Crystal  Space group  Functional  Energy of formation [eV per atom]
hexagonal Co6SrO11  P6_3/mmc, hexagonal  r2SCAN  -1.52
orthorhombic ThSr2O4  Pbam, orthorhombic  r2SCAN  -3.47
hexagonal ZnY4N3  P6_3/mmc, hexagonal  r2SCAN  -1.47
rhombohedral NdB  R-3m, rhombohedral  r2SCAN+D4  -0.30
Ag24BiO4(PO4)7  I23  r2SCANh  -1.14
PdAu2  C2/m  r2SCAN+rVV10  -0.10
monoclinic SnLi5P3  C2/c, monoclinic  r2SCAN  -0.63
tetragonal CrBa24Si7O40  I-4m2, tetragonal  r2SCAN  -3.11